Relaxed structures from a DFT study of interstitial O at the ⟨100⟩ edge dislocation in W (Im-3m)

They can include metastable forms and reference structures, such as a clean host or a free molecule. Learned potentials proposed many of the starting structures, and made any amorphous part.

The defect in the dipole's cell (OW588), relaxed in PBEsol with the first 382 atoms held:
589
Lattice="33.445 0 0 0.0809 31.2054 2.2307 0 0 8.9226" pbc="T T T"
W 2.45 0.112 2.232
W 5.795 0.27 2.232
W 12.425 0.322 2.232
W 9.115 0.389 2.233
W 30.802 2.045 2.232
W 0.664 2.185 2.232
W 3.999 2.333 2.232
W 14.274 2.309 2.232
W 7.396 2.539 2.232
W 10.779 2.627 2.232
W 19.402 4.161 2.232
W 29.096 4.163 2.231
W 16.137 4.323 2.232
W 32.348 4.284 2.231
W 2.171 4.414 2.232
W 12.809 4.541 2.233
W 5.481 4.56 2.232
W 8.957 4.834 2.232
W 21.084 6.326 2.231
W 24.266 6.288 2.231
W 27.449 6.329 2.231
W 17.896 6.437 2.232
W 30.641 6.422 2.231
W 0.392 6.541 2.232
W 14.69 6.59 2.232
W 3.595 6.667 2.232
W 11.393 6.681 2.233
W 6.807 6.814 2.232
W 22.718 8.534 2.231
W 25.854 8.534 2.232
W 19.59 8.608 2.232
W 28.993 8.598 2.231
W 16.487 8.743 2.232
W 32.126 8.707 2.232
W 1.792 8.837 2.232
W 13.454 8.913 2.232
W 4.85 8.987 2.232
W 7.802 9.185 2.233
W 10.563 9.183 2.232
W 21.205 10.814 2.231
W 24.3 10.77 2.231
W 27.401 10.803 2.231
W 18.135 10.932 2.232
W 30.495 10.9 2.231
W 0.12 11.032 2.232
W 15.109 11.109 2.232
W 3.159 11.185 2.232
W 12.132 11.34 2.232
W 6.156 11.366 2.233
W 9.147 11.52 2.232
W 22.769 13.034 2.231
W 25.846 13.027 2.231
W 19.71 13.134 2.232
W 28.918 13.105 2.231
W 31.969 13.237 2.232
W 16.683 13.304 2.232
W 1.557 13.392 2.232
W 13.679 13.516 2.232
W 4.576 13.559 2.232
W 7.603 13.698 2.233
W 10.657 13.694 2.232
W 30.408 15.446 2.232
W 33.437 15.603 2.232
W 15.21 15.702 2.232
W 3.022 15.76 2.233
W 6.063 15.893 2.233
W 9.124 15.944 2.233
W 12.184 15.875 2.233
W 31.872 17.814 2.232
W 1.46 17.969 2.232
W 4.512 18.101 2.233
W 13.72 18.072 2.232
W 7.584 18.179 2.233
W 10.661 18.172 2.233
W 33.31 20.174 2.232
W 2.935 20.306 2.233
W 6.028 20.403 2.233
W 9.13 20.437 2.233
W 12.224 20.392 2.233
W 1.303 22.499 2.233
W 4.436 22.608 2.233
W 7.576 22.673 2.232
W 10.712 22.672 2.233
W 2.789 24.784 2.233
W 5.981 24.877 2.233
W 9.164 24.918 2.233
W 12.345 24.88 2.233
W 1.082 26.922 2.233
W 4.334 27.044 2.233
W 7.571 27.131 2.233
W 10.794 27.138 2.233
W 2.628 29.161 2.232
W 5.926 29.295 2.233
W 12.462 29.318 2.232
W 9.198 29.371 2.233
W 0.782 0.036 4.463
W 4.119 0.189 4.463
W 14.101 0.205 4.463
W 7.46 0.346 4.463
W 10.766 0.388 4.463
W 32.454 2.115 4.462
W 15.971 2.182 4.463
W 2.324 2.257 4.463
W 5.684 2.424 4.463
W 12.457 2.529 4.462
W 9.075 2.605 4.463
W 27.475 4.113 4.462
W 17.77 4.238 4.462
W 30.719 4.221 4.462
W 0.532 4.348 4.462
W 14.488 4.428 4.463
W 3.808 4.481 4.462
W 7.179 4.674 4.463
W 10.594 4.912 4.462
W 22.674 6.297 4.462
W 25.855 6.3 4.462
W 19.489 6.374 4.462
W 29.042 6.37 4.462
W 16.29 6.512 4.463
W 32.237 6.48 4.462
W 1.988 6.603 4.462
W 5.187 6.731 4.463
W 13.061 6.655 4.463
W 8.479 6.904 4.462
W 24.284 8.525 4.462
W 21.151 8.563 4.462
W 27.423 8.559 4.462
W 30.56 8.65 4.462
W 18.032 8.67 4.462
W 0.24 8.77 4.463
W 14.951 8.826 4.463
W 3.329 8.908 4.463
W 11.968 9.009 4.462
W 6.335 9.067 4.464
W 9.197 9.36 4.463
W 22.75 10.782 4.462
W 25.85 10.777 4.462
W 28.95 10.845 4.462
W 19.666 10.865 4.462
W 16.614 11.014 4.463
W 32.033 10.962 4.462
W 1.644 11.107 4.463
W 13.614 11.212 4.463
W 4.661 11.273 4.463
W 7.637 11.475 4.463
W 10.658 11.481 4.463
W 24.307 13.019 4.462
W 21.236 13.073 4.462
W 27.384 13.057 4.462
W 18.192 13.211 4.462
W 30.446 13.166 4.462
W 0.043 13.313 4.463
W 15.179 13.408 4.463
W 3.068 13.475 4.463
W 6.085 13.639 4.463
W 12.176 13.619 4.463
W 9.13 13.722 4.463
W 28.889 15.375 4.462
W 31.923 15.524 4.463
W 16.715 15.603 4.463
W 1.507 15.683 4.463
W 4.54 15.831 4.463
W 13.7 15.797 4.463
W 7.59 15.933 4.464
W 10.656 15.926 4.463
W 33.387 17.894 4.463
W 2.984 18.04 4.463
W 12.194 18.133 4.463
W 6.046 18.15 4.464
W 9.123 18.187 4.464
W 1.396 20.244 4.463
W 4.48 20.361 4.463
W 7.579 20.429 4.463
W 10.68 20.424 4.464
W 2.869 22.557 4.463
W 6.007 22.647 4.463
W 12.279 22.643 4.463
W 9.146 22.681 4.463
W 1.193 24.726 4.463
W 4.387 24.836 4.464
W 7.574 24.906 4.463
W 10.756 24.91 4.463
W 2.711 26.986 4.463
W 5.955 27.093 4.463
W 9.185 27.148 4.463
W 12.408 27.104 4.463
W 0.975 29.091 4.463
W 4.28 29.231 4.463
W 7.566 29.345 4.463
W 10.829 29.363 4.463
W 32.647 31.17 4.463
W 2.45 0.112 6.693
W 5.795 0.27 6.694
W 12.425 0.322 6.694
W 9.115 0.389 6.694
W 30.802 2.045 6.693
W 0.664 2.185 6.693
W 3.999 2.333 6.693
W 14.274 2.309 6.694
W 7.396 2.539 6.694
W 10.779 2.627 6.694
W 19.402 4.161 6.693
W 29.096 4.163 6.693
W 16.137 4.323 6.693
W 32.348 4.284 6.693
W 2.171 4.414 6.693
W 12.809 4.541 6.694
W 5.481 4.56 6.694
W 8.957 4.834 6.694
W 21.084 6.326 6.693
W 24.266 6.288 6.693
W 27.449 6.329 6.693
W 17.896 6.437 6.693
W 30.641 6.422 6.693
W 0.392 6.541 6.693
W 14.69 6.59 6.693
W 3.595 6.667 6.693
W 11.393 6.681 6.694
W 6.807 6.814 6.693
W 22.718 8.534 6.693
W 25.854 8.534 6.693
W 19.59 8.608 6.693
W 28.993 8.598 6.693
W 16.487 8.743 6.693
W 32.126 8.707 6.693
W 1.792 8.837 6.693
W 13.454 8.913 6.693
W 4.85 8.987 6.694
W 7.802 9.185 6.694
W 10.563 9.183 6.694
W 21.205 10.814 6.693
W 24.3 10.77 6.692
W 27.401 10.803 6.693
W 18.135 10.932 6.693
W 30.495 10.9 6.693
W 0.12 11.032 6.693
W 15.109 11.109 6.693
W 3.159 11.185 6.693
W 12.132 11.34 6.693
W 6.156 11.366 6.694
W 9.147 11.52 6.694
W 22.769 13.034 6.693
W 25.846 13.027 6.693
W 19.71 13.134 6.693
W 28.918 13.105 6.693
W 31.969 13.237 6.693
W 16.683 13.304 6.693
W 1.557 13.392 6.693
W 13.679 13.516 6.694
W 4.576 13.559 6.694
W 7.603 13.698 6.694
W 10.657 13.694 6.694
W 30.408 15.446 6.693
W 33.437 15.603 6.694
W 15.21 15.702 6.693
W 3.022 15.76 6.694
W 6.063 15.893 6.694
W 9.124 15.944 6.694
W 12.184 15.875 6.694
W 31.872 17.814 6.693
W 1.46 17.969 6.694
W 4.512 18.101 6.694
W 13.72 18.072 6.694
W 7.584 18.179 6.694
W 10.661 18.172 6.694
W 33.31 20.174 6.694
W 2.935 20.306 6.694
W 6.028 20.403 6.694
W 9.13 20.437 6.694
W 12.224 20.392 6.694
W 1.303 22.499 6.694
W 4.436 22.608 6.694
W 7.576 22.673 6.694
W 10.712 22.672 6.694
W 2.789 24.784 6.694
W 5.981 24.877 6.694
W 9.164 24.918 6.694
W 12.345 24.88 6.694
W 1.082 26.922 6.694
W 4.334 27.044 6.694
W 7.571 27.131 6.694
W 10.794 27.138 6.694
W 2.628 29.161 6.694
W 5.926 29.295 6.694
W 12.462 29.318 6.694
W 9.198 29.371 6.694
W 0.782 0.036 8.924
W 4.119 0.189 8.924
W 14.101 0.205 8.925
W 7.46 0.346 8.925
W 10.766 0.388 8.925
W 32.454 2.115 8.924
W 15.971 2.182 8.924
W 2.324 2.257 8.924
W 5.684 2.424 8.925
W 12.457 2.529 8.924
W 9.075 2.605 8.925
W 27.475 4.113 8.924
W 17.77 4.238 8.924
W 30.719 4.221 8.924
W 0.532 4.348 8.924
W 14.488 4.428 8.925
W 3.808 4.481 8.924
W 7.179 4.674 8.924
W 10.594 4.912 8.924
W 22.674 6.297 8.924
W 25.855 6.3 8.924
W 19.489 6.374 8.924
W 29.042 6.37 8.923
W 16.29 6.512 8.924
W 32.237 6.48 8.924
W 1.988 6.603 8.924
W 5.187 6.731 8.925
W 13.061 6.655 8.925
W 8.479 6.904 8.924
W 24.284 8.525 8.924
W 21.151 8.563 8.924
W 27.423 8.559 8.924
W 30.56 8.65 8.924
W 18.032 8.67 8.924
W 0.24 8.77 8.924
W 14.951 8.826 8.924
W 3.329 8.908 8.924
W 11.968 9.009 8.924
W 6.335 9.067 8.925
W 9.196 9.36 8.925
W 22.75 10.782 8.924
W 25.85 10.777 8.924
W 28.95 10.845 8.924
W 19.666 10.865 8.924
W 16.614 11.014 8.925
W 32.033 10.962 8.924
W 1.644 11.107 8.925
W 13.614 11.212 8.924
W 4.661 11.273 8.925
W 7.637 11.475 8.925
W 10.658 11.481 8.925
W 24.307 13.019 8.924
W 21.236 13.073 8.924
W 27.384 13.057 8.924
W 18.192 13.211 8.924
W 30.446 13.166 8.924
W 0.043 13.313 8.925
W 15.179 13.408 8.924
W 3.068 13.475 8.924
W 6.085 13.639 8.925
W 12.176 13.619 8.925
W 9.13 13.722 8.925
W 28.889 15.375 8.924
W 31.923 15.524 8.924
W 16.715 15.603 8.924
W 1.507 15.683 8.924
W 4.54 15.831 8.924
W 13.7 15.797 8.924
W 7.59 15.933 8.924
W 10.656 15.926 8.924
W 33.387 17.894 8.923
W 2.984 18.04 8.924
W 12.194 18.133 8.924
W 6.046 18.15 8.924
W 9.123 18.187 8.924
W 1.396 20.244 8.924
W 4.48 20.361 8.924
W 7.579 20.429 8.924
W 10.68 20.424 8.924
W 2.869 22.557 8.924
W 6.007 22.647 8.924
W 12.279 22.643 8.924
W 9.146 22.681 8.924
W 1.193 24.726 8.924
W 4.387 24.836 8.924
W 7.574 24.906 8.924
W 10.756 24.91 8.924
W 2.711 26.986 8.924
W 5.955 27.093 8.924
W 9.185 27.148 8.924
W 12.408 27.104 8.924
W 0.975 29.091 8.924
W 4.28 29.231 8.924
W 7.566 29.345 8.924
W 10.829 29.363 8.924
W 32.647 31.17 8.924
W 15.821 0.065 2.233
W 24.234 1.834 2.231
W 20.968 1.892 2.232
W 27.503 1.91 2.232
W 17.657 2.071 2.232
W 22.637 4.068 2.232
W 25.859 4.074 2.232
W 21.247 15.329 2.232
W 24.306 15.263 2.231
W 27.367 15.315 2.231
W 18.22 15.502 2.232
W 22.773 17.513 2.232
W 25.826 17.511 2.231
W 28.852 17.648 2.231
W 19.748 17.683 2.231
W 16.745 17.899 2.232
W 24.285 19.689 2.231
W 27.274 19.842 2.23
W 21.289 19.852 2.235
W 30.272 20.018 2.231
W 18.313 20.089 2.233
W 15.29 20.272 2.232
W 22.845 21.969 2.233
W 25.625 22.039 2.225
W 28.585 22.216 2.231
W 19.953 22.282 2.228
W 31.642 22.367 2.232
W 16.928 22.458 2.232
W 13.834 22.598 2.232
W 21.912 24.418 2.236
W 26.685 24.381 2.214
W 29.856 24.537 2.23
W 18.71 24.607 2.229
W 33.044 24.665 2.232
W 15.525 24.77 2.233
W 24.519 26.375 2.189
W 20.589 26.651 2.228
W 27.978 26.65 2.226
W 31.267 26.794 2.231
W 17.287 26.882 2.234
W 14.025 27.047 2.233
W 22.641 28.568 2.234
W 26.044 28.668 2.229
W 19.152 28.9 2.23
W 29.443 28.88 2.23
W 32.768 29.023 2.232
W 15.77 29.14 2.233
W 24.313 30.811 2.236
W 20.998 30.892 2.231
W 27.64 30.938 2.231
W 17.606 31.145 2.232
W 30.983 31.098 2.231
O 23.504 25.012 3.355
W 22.603 1.844 4.462
W 25.864 1.858 4.462
W 19.318 1.972 4.463
W 29.149 1.976 4.463
W 21.022 4.103 4.462
W 24.246 4.058 4.462
W 22.774 15.28 4.462
W 25.84 15.274 4.462
W 19.73 15.407 4.463
W 24.3 17.487 4.463
W 21.254 17.584 4.462
W 27.343 17.57 4.462
W 30.361 17.732 4.462
W 18.249 17.794 4.464
W 15.236 17.993 4.463
W 22.772 19.725 4.465
W 25.791 19.742 4.459
W 28.77 19.933 4.461
W 19.807 19.982 4.464
W 31.786 20.099 4.462
W 16.809 20.187 4.463
W 13.76 20.34 4.463
W 24.238 21.864 4.456
W 27.107 22.14 4.464
W 21.448 22.173 4.465
W 30.109 22.294 4.462
W 18.463 22.37 4.463
W 33.194 22.435 4.463
W 15.39 22.535 4.463
W 25.063 24.295 4.457
W 20.308 24.512 4.482
W 28.276 24.469 4.465
W 31.452 24.602 4.463
W 17.124 24.693 4.465
W 13.935 24.834 4.463
W 22.574 26.414 4.535
W 26.353 26.546 4.469
W 29.641 26.727 4.461
W 18.946 26.776 4.465
W 32.903 26.859 4.462
W 15.658 26.97 4.464
W 24.336 28.567 4.455
W 20.931 28.715 4.467
W 27.769 28.793 4.464
W 17.458 29.026 4.463
W 31.112 28.954 4.463
W 14.111 29.239 4.463
W 22.661 30.821 4.46
W 25.969 30.853 4.462
W 19.317 31.012 4.462
W 29.315 31.023 4.462
W 15.82 0.066 6.694
W 24.232 1.833 6.694
W 20.968 1.891 6.694
W 27.503 1.911 6.692
W 17.657 2.07 6.693
W 22.637 4.068 6.693
W 25.859 4.074 6.693
W 21.247 15.331 6.693
W 24.307 15.263 6.693
W 27.367 15.315 6.693
W 18.22 15.502 6.693
W 22.774 17.513 6.693
W 25.826 17.513 6.692
W 28.852 17.649 6.693
W 19.75 17.686 6.694
W 16.745 17.898 6.693
W 24.283 19.697 6.693
W 27.272 19.845 6.691
W 21.294 19.861 6.694
W 30.271 20.019 6.693
W 18.315 20.09 6.694
W 15.29 20.272 6.694
W 22.859 22.018 6.69
W 25.632 22.039 6.691
W 28.588 22.218 6.694
W 19.96 22.28 6.695
W 31.643 22.367 6.693
W 16.931 22.458 6.693
W 13.835 22.597 6.694
W 26.656 24.4 6.709
W 22.005 24.495 6.732
W 29.853 24.536 6.694
W 18.718 24.61 6.697
W 33.044 24.665 6.693
W 15.525 24.769 6.694
W 24.435 26.363 6.678
W 20.616 26.661 6.703
W 27.981 26.651 6.697
W 31.267 26.794 6.694
W 17.288 26.885 6.694
W 14.025 27.047 6.693
W 22.647 28.6 6.704
W 26.027 28.657 6.689
W 19.156 28.9 6.696
W 29.442 28.879 6.694
W 32.768 29.023 6.694
W 15.771 29.14 6.693
W 24.312 30.812 6.689
W 21.001 30.895 6.696
W 27.632 30.933 6.694
W 17.607 31.145 6.693
W 30.982 31.098 6.694
W 22.602 1.845 8.925
W 25.863 1.858 8.924
W 19.317 1.971 8.923
W 29.149 1.977 8.923
W 21.022 4.103 8.924
W 24.246 4.059 8.923
W 22.774 15.281 8.924
W 25.839 15.274 8.923
W 19.73 15.407 8.923
W 24.3 17.487 8.923
W 21.254 17.585 8.924
W 27.342 17.57 8.922
W 30.361 17.731 8.923
W 18.249 17.795 8.923
W 15.236 17.993 8.924
W 22.772 19.727 8.921
W 25.79 19.742 8.922
W 28.769 19.933 8.923
W 19.811 19.986 8.924
W 31.786 20.099 8.923
W 16.81 20.187 8.923
W 13.761 20.34 8.924
W 24.227 21.869 8.923
W 27.1 22.138 8.92
W 21.446 22.187 8.923
W 30.107 22.295 8.924
W 18.462 22.372 8.923
W 33.193 22.435 8.924
W 15.39 22.534 8.924
W 24.973 24.319 8.9
W 20.332 24.538 8.909
W 28.265 24.471 8.921
W 31.451 24.602 8.924
W 17.124 24.691 8.923
W 13.936 24.834 8.924
W 22.779 26.327 8.909
W 26.274 26.54 8.916
W 29.636 26.729 8.923
W 18.933 26.778 8.924
W 32.903 26.859 8.924
W 15.657 26.97 8.924
W 24.343 28.596 8.924
W 20.957 28.689 8.928
W 27.753 28.786 8.921
W 17.456 29.028 8.924
W 31.11 28.953 8.924
W 14.111 29.239 8.924
W 22.665 30.822 8.929
W 25.969 30.857 8.924
W 19.326 31.006 8.924
W 29.311 31.02 8.924

The defect in the perfect supercell (OW252), relaxed in PBEsol with the first 46 atoms held:
253
Lattice="22.0824 0 0 11.0412 20.0759 0 0 0 8.9226" pbc="T T T"
W 9.464 0 0
W 9.464 4.461 0
W 7.887 6.692 0
W 11.041 6.692 0
W 6.309 8.923 0
W 9.464 8.923 0
W 12.619 8.923 0
W 17.35 11.153 0
W 20.505 11.153 0
W 23.66 11.153 0
W 18.928 13.384 0
W 22.082 13.384 0
W 20.505 15.615 0
W 9.464 2.231 2.231
W 9.464 6.692 2.231
W 7.887 8.923 2.231
W 11.041 8.923 2.231
W 15.773 11.153 2.231
W 18.928 11.153 2.231
W 22.082 11.153 2.231
W 25.237 11.153 2.231
W 20.505 13.384 2.231
W 20.505 17.845 2.231
W 9.464 0 4.461
W 9.464 4.461 4.461
W 7.887 6.692 4.461
W 11.041 6.692 4.461
W 6.309 8.923 4.461
W 9.464 8.923 4.461
W 12.619 8.923 4.461
W 17.35 11.153 4.461
W 20.505 11.153 4.461
W 23.66 11.153 4.461
W 18.928 13.384 4.461
W 22.082 13.384 4.461
W 20.505 15.615 4.461
W 9.464 2.231 6.692
W 9.464 6.692 6.692
W 7.887 8.923 6.692
W 11.041 8.923 6.692
W 15.773 11.153 6.692
W 18.928 11.153 6.692
W 22.082 11.153 6.692
W 25.237 11.153 6.692
W 20.505 13.384 6.692
W 20.505 17.845 6.692
W 1.59 2.246 -0.001
W 4.741 2.233 -0.001
W 11.039 2.233 0
W 14.187 2.234 0
W 17.341 2.245 0
W 3.162 4.469 0
W 6.313 4.464 0
W 12.616 4.464 0
W 15.766 4.469 0.001
W 18.912 4.503 0.004
W 22.098 4.504 0.004
W 4.737 6.694 0
W 14.192 6.694 0
W 17.341 6.704 0
W 20.506 6.71 0.002
W 15.771 8.926 0
W 18.925 8.928 0.001
W 22.084 8.928 0.002
W 25.239 8.924 0
W 14.196 11.152 -0.001
W 26.814 11.152 0
W 15.776 13.38 -0.001
W 25.234 13.38 0
W 17.355 15.611 -0.001
W 23.653 15.611 0
W 12.653 17.814 0.001
W 15.784 17.839 0
W 18.93 17.844 0
W 22.079 17.843 0
W 25.225 17.839 0
W 28.353 17.811 0.003
W 31.543 17.795 0.011
W 11.22 20.041 0.033
W 29.78 20.033 0.033
W 14.235 20.074 -0.001
W 26.772 20.073 0.001
W 20.513 2.39 0.077
W 4.746 -0.002 2.234
W 7.89 0 2.231
W 11.038 0 2.231
W 14.183 -0.001 2.234
W 3.167 2.236 2.231
W 6.314 2.232 2.231
W 12.614 2.232 2.231
W 15.761 2.235 2.231
W 18.915 2.23 2.233
W 22.096 2.234 2.235
W 4.737 4.466 2.231
W 7.888 4.463 2.231
W 11.04 4.463 2.231
W 14.191 4.466 2.231
W 17.345 4.468 2.233
W 20.505 4.488 2.249
W 23.666 4.47 2.233
W 6.312 6.694 2.231
W 12.616 6.694 2.231
W 15.769 6.696 2.232
W 18.925 6.702 2.233
W 22.086 6.701 2.232
W 25.242 6.697 2.232
W 14.195 8.924 2.231
W 17.348 8.926 2.232
W 20.505 8.927 2.232
W 23.662 8.928 2.233
W 26.816 8.923 2.23
W 6.309 11.151 2.23
W 9.464 11.151 2.229
W 12.619 11.151 2.229
W 7.885 13.378 2.229
W 11.043 13.379 2.229
W 14.198 13.38 2.23
W 17.352 13.382 2.23
W 23.657 13.381 2.23
W 26.812 13.379 2.231
W 9.464 15.603 2.23
W 12.625 15.605 2.231
W 15.78 15.608 2.231
W 18.93 15.613 2.231
W 22.08 15.613 2.231
W 25.23 15.608 2.231
W 28.384 15.604 2.23
W 11.05 17.836 2.226
W 14.214 17.834 2.233
W 17.357 17.842 2.231
W 23.653 17.843 2.231
W 26.795 17.834 2.234
W 29.959 17.834 2.228
W 12.663 20.07 2.245
W 28.347 20.069 2.246
W 31.548 20.056 2.257
W 31.546 17.815 4.436
W 11.057 20.068 4.425
W 29.951 20.067 4.426
W 3.169 -0.001 4.466
W 6.316 0 4.462
W 12.611 0 4.461
W 15.757 -0.002 4.466
W 1.589 2.235 4.46
W 4.74 2.233 4.462
W 7.888 2.231 4.462
W 11.039 2.231 4.462
W 14.189 2.234 4.462
W 17.34 2.237 4.461
W 20.506 2.24 4.457
W 3.16 4.465 4.462
W 6.312 4.463 4.461
W 12.616 4.463 4.461
W 15.77 4.465 4.463
W 18.928 4.469 4.46
W 22.083 4.47 4.46
W 4.735 6.695 4.461
W 14.193 6.694 4.461
W 17.348 6.697 4.462
W 20.505 6.701 4.467
W 23.663 6.697 4.462
W 15.772 8.924 4.462
W 18.927 8.927 4.462
W 22.084 8.926 4.461
W 25.238 8.925 4.461
W 7.887 11.151 4.461
W 11.042 11.151 4.46
W 14.196 11.152 4.461
W 26.815 11.152 4.461
W 9.463 13.378 4.458
W 12.62 13.379 4.461
W 15.775 13.381 4.461
W 25.234 13.38 4.461
W 28.389 13.378 4.461
W 11.045 15.605 4.458
W 14.202 15.609 4.461
W 17.354 15.611 4.461
W 23.655 15.611 4.461
W 26.807 15.608 4.461
W 29.965 15.606 4.458
W 12.628 17.836 4.46
W 15.782 17.841 4.462
W 18.93 17.844 4.462
W 22.079 17.844 4.462
W 25.227 17.84 4.462
W 28.381 17.835 4.46
W 31.547 19.992 6.529
W 4.742 -0.001 6.69
W 7.89 0 6.692
W 11.039 0 6.693
W 14.186 -0.001 6.691
W 3.168 2.235 6.692
W 6.315 2.233 6.692
W 12.613 2.232 6.692
W 15.76 2.234 6.692
W 18.906 2.262 6.661
W 22.107 2.262 6.662
W 4.737 4.465 6.692
W 7.888 4.463 6.691
W 11.04 4.463 6.692
W 14.192 4.465 6.692
W 17.344 4.469 6.691
W 20.506 4.474 6.69
W 23.668 4.469 6.689
W 6.312 6.694 6.692
W 12.617 6.694 6.692
W 15.769 6.696 6.692
W 18.925 6.701 6.691
W 22.086 6.701 6.692
W 25.241 6.696 6.692
W 14.195 8.924 6.691
W 17.349 8.925 6.691
W 20.505 8.927 6.693
W 23.661 8.926 6.692
W 26.815 8.924 6.692
W 6.309 11.151 6.691
W 9.464 11.152 6.691
W 12.619 11.151 6.691
W 7.885 13.379 6.691
W 11.042 13.379 6.69
W 14.197 13.379 6.69
W 17.352 13.381 6.692
W 23.657 13.382 6.692
W 26.811 13.378 6.689
W 9.464 15.604 6.684
W 12.625 15.605 6.689
W 15.779 15.609 6.691
W 18.93 15.613 6.692
W 22.079 15.613 6.692
W 25.23 15.609 6.691
W 28.385 15.604 6.69
W 11.053 17.831 6.691
W 14.207 17.839 6.689
W 17.355 17.842 6.691
W 23.654 17.843 6.691
W 26.803 17.839 6.689
W 29.956 17.83 6.69
W 12.63 20.074 6.68
W 28.379 20.073 6.679
O 20.497 0.541 8.375
W 6.32 0 8.921
W 12.606 0 8.922
W 7.889 2.232 8.922
W 23.67 6.706 8.922
W 7.886 11.15 8.922
W 11.042 11.15 8.921
W 9.463 13.38 8.921
W 12.62 13.379 8.921
W 28.389 13.378 8.921
W 11.044 15.604 8.92
W 14.205 15.6 8.921
W 26.804 15.599 8.921
W 29.967 15.603 8.921
